First-principles data

With r2SCAN, we obtain for the S-vacancy pair (SO–VO) in baddeleyite-type HfO₂ (3-fold Hf-coordinated O site (mean distance 2.08 Å) and 3-fold Hf-coordinated O site (mean distance 2.08 Å), total magnetic moment 1 μB for q = +3 and 0 μB for q = +2, metastable configuration for q = +2) (remark: it has rearranged away from the named sites; one charge is never the lowest (negative U); such values missed their lab check) an energy of the effective phonon mode at charge +3, 1D configuration coordinate for the +3/+2 transition of 27 meV, a Franck–Condon relaxation energy in charge state +2 after a vertical transition from charge state +3 of 1.08 eV, a Huang-Rhys parameter for charge state +2, from the relaxed geometry of charge state +3 of 30, an energy of the effective phonon mode at charge +2, 1D configuration coordinate for the +3/+2 transition of 30 meV and an emission FWHM at 0 K for electron capture in charge state +3 of 0.53 eV.
Calculations on Y on Zr's site next to interstitial H in HfZrO4 in Pc (net spin 1 μB at charge +1 and 0 μB at charge 0, in a metastable form at charge 0) with HSE06 (remark: the same atoms are lower as another defect; such values missed their lab check) yield an energy of the effective phonon mode at charge +1, 1D configuration coordinate for the +1/0 transition of 28 meV, a Franck–Condon relaxation energy in charge state 0 after a vertical transition from charge state +1 of 1.38 eV, a Huang-Rhys parameter for charge state 0, from the relaxed geometry of charge state +1 of 38, an energy of the effective phonon mode at charge 0, 1D configuration coordinate for the +1/0 transition of 32 meV and an emission FWHM at 0 K for electron capture in charge state +1 of 0.59 eV.
With DD-r2SCAN, we obtain for F at an interstitial site (Fᵢ) in α-quartz SiO₂ (net magnetization 0 μB (q = +1), 1 μB (q = 0), metastable geometry for q = +1) (remark: the same atoms are lower as another defect; one vibration describes it poorly; such values missed their lab check) an energy of the effective phonon mode at charge +1, 1D configuration coordinate for the +1/0 transition of 46 meV, a Huang-Rhys parameter for charge state 0, from the relaxed geometry of charge state +1 of 230, an energy of the effective phonon mode at charge 0, 1D configuration coordinate for the +1/0 transition of 26 meV and an emission FWHM at 0 K for electron capture in charge state +1 of 1.22 eV.
With r2SCAN, we obtain for interstitial O (Oᵢ) in monoclinic ZrO₂ (overall spin moment 1 μB when the defect charge is -1, 0 μB when it is -2) (remark: one charge is never the lowest (negative U); such values missed their lab check) an energy of the effective phonon mode at charge -1, 1D configuration coordinate for the -1/-2 transition of 28 meV, a Franck–Condon relaxation energy in charge state -2 after a vertical transition from charge state -1 of 1.69 eV, a Huang-Rhys parameter for charge state -2, from the relaxed geometry of charge state -1 of 48, an energy of the effective phonon mode at charge -2, 1D configuration coordinate for the -1/-2 transition of 31 meV and an emission FWHM at 0 K for electron capture in charge state -1 of 0.62 eV.